DFT results

When BaSrFe4P2As2 in Amm2 is calculated with r²SCAN, the mean Ba–neighbor distance (22 nearest neighbors) is 3.592 angstrom.